First-principles data

Within DFT-r2SCAN, the Al-F complex (substitutional Al and off-center substitutional F on two Ir sites) in cubic Ir (Fm-3m, No. 225) (supercell of 108 sites, pair distance 1.81 Å, ideal sites 2.72 Å apart, no shared host neighbours, F with 2 neighbouring Ir) is found to have a shortest F-Ir interatomic distance of 2.21 Å and an off-center displacement of F of 1.18 Å.
carbon substituting for oxygen together with added hydrogen near the amorphous Al$_{2}$O$_{3}$/amorphous InGa$_{3}$Zn$_{2}$O$_{8}$ interface (1.8 Å from interface 1 on the amorphous InGa$_{3}$Zn$_{2}$O$_{8}$ side) was studied in DFT-r2SCAN (remark: one site in one model; the passivant doesn't stay bonded at the defect; this method missed its lab check), where its O–H interatomic distance, q = +7 equals 1.008 Å, its harmonic O-H stretching-mode wavenumber (q = +7) equals 2890 cm⁻¹, its O-H stretching-mode wavenumber including anharmonicity, charge state +7 equals 2392 cm⁻¹, its harmonic O-D stretching-mode wavenumber in the +7 charge state equals 2104 cm⁻¹ and its anharmonic O-D LVM wavenumber, q = +7 equals 1855 cm⁻¹.
Iron on the aluminum sublattice at the Sb-core 30° Shockley partial dislocation in cubic AlSb (F-43m, No. 216) (Burgers vector 1/6⟨112⟩, line along ⟨110⟩, glide plane (111), core structure: glide set, with its core atoms paired along the line, one defect per 17.5 Å of line) was studied in HSE06 on r²SCAN geometries (remark: the same calculation in r2SCAN missed its lab check in Si; includes the potential of a charged line, which depends on the cell), where its segregation energy to the dislocation with E$_{F}$ at VBM + 0.14 eV, sign chosen so that positive means attraction equals 0.42 eV and its segregation energy to the dislocation with E$_{F}$ at VBM + 1.01 eV, sign chosen so that positive means attraction equals 0.48 eV.
Within DFT-r2SCAN, an O atom (bonded to 3 Ga; 3.05 Å from the defect) at interstitial H (charge -1; as a hydroxyl; nearest metals Ga at 2.4 Å, Zn at 2.4 Å, Zn at 2.5 Å, Ga at 3.0 Å and Ga at 3.4 Å) in a-Ga-Zn-O (cation ratio Ga:Zn = 2:1) (remark: such values missed their lab check; a learned potential made the glass; metals trap two of the electrons; includes a lasting rearrangement of the glass) is found to have a ¹⁷O quadrupolar coupling constant C_Q of 5.90 MHz and a η (EFG) of 0.56.
In at an interstitial site ($\mathrm{In_{i}}$) in cubic ZrN (Fm-3m, No. 225) was studied in DFT-r2SCAN (remark: not checked against measurements; it pushes an atom of N off its site), where its E$_{sol}$(In) vs. bulk In equals 12.20 eV.
SiHCl$_{3}$(ads) → SiHCl$_{2}$(ads) + Cl(ads) on NiSi$_{2}$(111) (Si termination, Ni precoverage 15.6 nm⁻²) (supercell area of 1.15 nm²) was studied in harmonic transition-state theory on rev-vdW-DF2 (remark: this method missed its lab check on clean surfaces' barriers; may be too fast, as any rise to the separated fragments isn't counted; a reactant or product has no intact minimum), where its log10 of the reverse rate coefficient in s⁻¹ per surface site at 300 °C, for unit coverages of the reacting species equals 6.9.
N_O near the a-Al$_{2}$O$_{3}$/a-InGaZnO$_{4}$ interface (2.7 Å from interface 2 on the amorphous InGaZnO$_{4}$ side) was studied in DFT-r2SCAN (remark: one site in one model; shallow levels aren't counted; the defect moves or rebonds away from this site; includes a wider rearrangement of the stack; a more oxidized form may be more stable), where its stable charge state at the a-InGaZnO$_{4}$ VBM equals 5 e.
Within r²SCAN+rVV10, the etch step (*O)3Si(OH) + HF(g) + NH3(g) → (*O)2SiF(OH) + *OH + NH3(g) (HF breaking the Si-O back bond, with NH3 as the proton's relay) on noncrystalline SiO$_{2}$ with a mixed termination of Me3SiO (2.1 per nm²) and OH (2.1 per nm²) (at the silicon atom originally bound to oxygen at 1.60, 1.61, 1.62 and 1.65 Å, with the 1.61 Å bond being cleaved, 1.45 nm² slab model) (remark: not checked against measurements; a proton is already shared or passed in the adsorbed state; one patch of a glass that a learned potential made; one site of one small amorphous model) is found to have a combined adsorption energy E$_{ads}$ of both molecules in the pre-reaction complex (negative if favourable) of -1.56 eV.
Within r²SCAN-D4/SMD//B3LYP-D4, Sc(OH)$_{2}$(H$_{2}$O)–OSc(OH)$_{2}$(H$_{2}$O) + H2O (aqueous Sc–O cleavage, Sc$_{2}$O$_{3}$ cluster model) (neat H₂O, hydrolytic route, 3 added explicit H₂O) (remark: this method missed its lab check; the metal has fewer neighbors than in many solids, so may react far more easily than its film; the metal may hold too few waters; ωB97M-V's barriers on metals are below measured ones; forms with a further bridge, which can be much lower, were left out) is found to have a largest free energy barrier at 25 °C measured from the reactants or any preceding minimum of 29.8 kJ mol⁻¹ and a decadic logarithm of the Eyring–Polanyi rate per bond in s⁻¹ at 25 °C in neat water of 7.6.
A substitutional Pb impurity at the Ga site ($\mathrm{Pb_{Ga}}$) in monoclinic Ga$_{2}$O$_{3}$ (Ga site, CN = 6 (O), d$_{avg}$ = 2.00 Å, M = 0 μB (q = +1), 1 μB (q = 0)) was studied in DFT-r2SCAN (remark: one charge is never the lowest (negative U)), where its configuration coordinate displacement ΔQ for the +1/0 transition equals 2.39 amu^½ Å and its max. atomic displacement, +1/0 equals 0.18 Å.
the gas-phase ion-pair formation e⁻ + TaClBr4 → TaClBr3⁺ + Br⁻ + e⁻ was studied in CCSD(T)//ωB97X-D3(BJ) (remark: not checked against measurements), where its thermodynamic threshold (T = 0 K) equals 6.50 eV.
Within r²SCAN+rVV10, MgO(111), fluorinated (13.1 μ-F per nm²), with 4.4 HF adsorbed per nm² (0.92 nm² supercell) (remark: a rebuilt layer, which a real surface needn't reach; from a provisional projection) is found to have a H-O ICOHP (avg.), added H attached to 1 O of -9.60 eV and a ⟨ICOBI⟩(H–O), added H, CN_O = 1 of 0.79.
the reaction CH3CH2CH3* → CH3CHCH3* + H* on Si/Ti-terminated Ti5Si3(0001) was studied in r²SCAN+rVV10//rev-vdW-DF2 (remark: the same calculation in rev-vdW-DF2 missed its lab check; run without spin, with rev-vdW-DF2's change with spin added; the program warned about an electronic state), where its activation energy (E$_{a}$) relative to the adsorbed reactant state equals 0.35 eV and its transition-state energy relative to the gas-phase reactant equals -0.20 eV.
Within HSE06-D3(BJ)//r²SCAN+rVV10, the reaction H(g) + Cl* → HCl(g) (abstraction by a radical) at a surface C atom on otherwise H-terminated diamond (110) surface (co-adsorbed H on an adjacent C, slab supercell with 1.07 nm² surface area per side) (remark: not checked against measurements) is found to have an energy change on going from the separated reactants to the separated products of -1.36 eV, an energy of the adsorbed products relative to the separated reactants, before desorption of -1.56 eV and a desorption energy E$_{des}$ (gaseous product) of 0.20 eV.
Within r²SCAN+rVV10, the etch step (*Si)GeF3 → *SiF + GeF2(g) (GeF2 leaving; once the site has reacted with 2 F2; Ge in place of the reacting Si atom) on F-terminated Si(100)-(2×1), one F per dimer atom (1.18 nm² supercell) is found to have a silicon-fluorine distance in the transition-state geometry, for the bond that forms of 2.08 Å, a Ge-F separation at the saddle point (bond broken in the reaction) of 1.93 Å, a Ge-Si separation at the saddle point (bond broken in the reaction) of 2.50 Å and a minimum possible magnitude of the TS imaginary frequency of 179 cm⁻¹.
The (101) surface of tetragonal TiAl (P4/mmm, No. 123) (L1_0 phase, relaxed (1×1) slab of 15.6 Å, cleavage between layers spaced 1.42 Å, both faces terminated by Ti and Al, the Al lying 1.34 Å under the top atom) was studied in DFT-r2SCAN (remark: r2SCAN probably overstates the clean faces' magnetism), where its outward relaxation relative to the bulk-terminated position equals 0.07 Å, its lateral displacement relative to the bulk-terminated position equals 0.04 Å, its QTAIM atomic charge equals -0.65 e, its d$_{min}$(Al-Al) equals 2.758 Å and its on-site magnetic moment m equals 0.02 μB.
Sc diffusion via vacancies in cubic Mo$_{3}$Al (Pm-3n, No. 223) (substitutional on the Mo site, paired with V_Mo) was studied in optB86b-vdW on r²SCAN geometries (remark: the same calculation in r2SCAN missed its lab check; an upper bound), where its E$_{a}$ for diffusion at constant c$_{v}$ equals 3.06 eV.
Within r²SCAN+rVV10, an α-In2Se3-type monolayer of In2SeTe2 (Te-In-Se-In-Te from the bottom) (relaxed from a polar start, fourfold metal below and sixfold above) is found to have an a-axis lattice constant of 4.264 Å.
Within r²SCAN with a full core hole, an O atom (neighbours Ga at 1.79 Å (which has 4 O), Zn at 1.92 Å (4 O), Zn at 1.93 Å (4 O)) in a-Ga-Zn-O (cation ratio Ga:Zn = 1:5) (undefected host, quenched structure no. 2, broadening width 1 eV, energies corrected to reproduce the experimental peak in ZnO) (remark: such values missed their lab check; a learned potential made the glass) is found to have an oxygen K-edge photoabsorption onset (defined by σ reaching 0.25 Mb) of 532.02 eV, a centre of gravity of the oxygen K-edge X-ray absorption spectrum over 528–548 eV of 538.67 eV, an O K-edge XANES peak energy (peak 1 of 2) of 536.3 eV and an O K-edge XAS peak position (peak 2 of 2) of 543.9 eV.
A C atom (in C9H24HfN3; bonded to 2 H, N and C; one of 3 alike) of the adsorbed product of the step O-H* + Hf(NEtMe)4 → O-Hf(NEtMe)3* + HNEtMe on hydroxylated wurtzite ZnO(10-10) (OH_t 3.0 nm⁻², OH_br 3.0 nm⁻², H$_{2}$O 3.0 nm⁻²) (surface coverage 0.75 nm⁻²) was studied in PBEsol ΔSCF on r²SCAN+rVV10 geometries (remark: not checked against measurements; the product may have lower forms), where its XPS chemical shift of C 1s vs. C bonded to 2 H, N and C in Hf(NEtMe)4(g) equals -0.79 eV.
Within DFT-HSE06, As on O's site in monoclinic HfO2 (P21/c) (threefold O site, charge +1, As relaxed off the site, like an interstitial beside a vacancy) is found to have a closest As···O contact distance among O atoms adjacent to As or to its site before relaxation of 1.97 Å, a k$_{stretch}$(As–O) for the O closest to As among those adjacent to it or to its initial site of 7.4 eV/Å², a 2nd shortest As–O distance, counting neighbors of As and of its unrelaxed position of 2.49 Å, an As–O bond-stretching force constant k (2nd closest O among the neighbours of As and of its original site) of 0.7 eV/Å², a closest As···Hf contact distance among Hf atoms adjacent to As or to its site before relaxation of 2.50 Å and a k$_{stretch}$(As–Hf) for the Hf closest to As among those adjacent to it or to its initial site of 12.0 eV/Å².
near-interface O vacancy in GeO$_{2}$/Ge(001) (2.7 Å from interface 1 in a-GeO$_{2}$, coordinated by 2 Ge) was studied in DFT-HSE06 (remark: one site in one model; one charge is only metastable; includes a wider rearrangement of the stack; the carrier is trapped on other atoms nearby; its rebonding leaves an atom further out short of a bond; a charge may be bound only by the small cell; this method missed its lab check; includes rebonding), where its configuration coordinate displacement ΔQ for the 0/-1 transition equals 26.7 amu^½ Å.
Within r²SCAN+rVV10, the reaction Si-O + H2 → Si-H + H-O of one molecule with one Si-O bond in a-ZrSiO$_{4}$ (at one typical 1.65 Å bond of the attacked SiO4 unit, leaving O shared by 1 Si and 2 Zr, its other bonds at 98° and 139° to this one) (remark: barely checked against measurements; a learned potential made the glass; probably about 0.2 eV too low, to judge by coupled cluster on molecules; the search is unsure in glasses with a metal; the attacked bond doesn't fully break) is found to have a transition-state energy relative to the gas-phase molecule and pristine glass of 2.50 eV.
A Zn atom (bonded to 5 O at 1.99 to 2.13 Å) in a-Ga-Zn-O (cation ratio Ga:Zn = 1:2) (quenched, defect-free, sample ID 3) was studied in r²SCAN with semicore states (remark: such values missed their lab check; a learned potential made the glass), where its QCC C_Q for Zn-67 equals -10.5 MHz.